compound & space group & case & method & C33 [GPa] & C44 [GPa] & Poisson's ratio (Hill) & polycrystalline longitudinal sound velocity [km s⁻¹] & isotropic aggregate V$_{S}$ [km s⁻¹] & Debye temperature from elastic constants [K] \\
\hline
Cs2CdTiO4 & I-4 & - & DFT (r2SCAN) & 44.80 & 13.08 & 0.375 & 3.625 & 1.619 & 199.2 \\
Pd4Co4Si3Ge & I4mm & - & DFT (PBEsol) & 327.8 & 64.59 & 0.353 & 5.758 & 2.744 & 395.2 \\
Y$_{2}$GeC & #194 & - & hybrid DFT (HSE06) & 197.3 & 59.12 & 0.220 & 5.708 & 3.421 & 409.5 \\
Sr-Ca-Zn compound Sr$_{4}$CaZn & #123 & - & hybrid DFT (HSE06) & 20.75 & 9.55 & 0.282 & 2.995 & 1.651 & 153.3 \\
Ba$_{2}$BiAsO$_{6}$ & #148 & in the Ba$_{2}$BiSbO$_{6}$ lattice & DFT (PBEsol) & 158.9 & 50.26 & 0.292 & 4.651 & 2.520 & 335.4 \\
cesium rhodium sulfide (CsRhS$_{2}$) & #160 & - & DFT (PBEsol) & 108.4 & 31.16 & 0.278 & 4.589 & 2.544 & 302.7 \\
CaCdPH & #166 & in the CaZnPH lattice & DFT (PBEsol) & 106.7 & 54.06 & 0.281 & 5.666 & 3.127 & 410.4 \\
barium cobalt silver nitride (Ba$_{2}$CoAgN) & #123 & - & BEEF-vdW & 190.3 & 19.12 & 0.276 & 3.812 & 2.119 & 241.7 \\
CdTlSbS & R3m & - & DFT (PBEsol) & 73.61 & 13.00 & 0.351 & 3.153 & 1.512 & 161.4 \\
Hf-Mo compound Hf$_{4}$Mo & #166 & - & DFT (r2SCAN) & 244.8 & 43.05 & 0.318 & 3.877 & 2.005 & 243.8 \\
CaCd$_{2}$AsSb & #156 & - & DFT (r2SCAN) & 79.62 & 22.34 & 0.272 & 3.829 & 2.143 & 237.7 \\
ZnZrF6 & P-31c & on the lattice of ZnTiF6 & DFT (PBEsol) & 103.2 & 45.11 & 0.271 & 4.347 & 2.437 & 347.3 \\